{"formula": "Nb2MoCN2", "sg": "P3m1", "case": "Hf-for-Nb substitution (next to 3 C and 3 N), 1 in 8", "xc": "DFT-PBEsol", "substitution energy E_sub [eV]": 0.03}
{"formula": "HfTi7C2N2", "sg": "Pmm2", "case": "P-for-C substitution (site 2 of 2), 1 in 8", "xc": "DFT-HSE06", "substitution energy E_sub [eV]": 0.54}
{"formula": "ZrTiMoCu", "sg": "F-43m", "case": "Ta-for-Ti substitution, 1 in 8", "xc": "vdW-DF2", "substitution energy E_sub [eV]": 0.29}
{"formula": "Ca2IrGaO6", "sg": "C2/m", "case": "Si-for-Ga substitution, 1 in 4", "xc": "DFT-r2SCAN", "substitution energy E_sub [eV]": -2.47}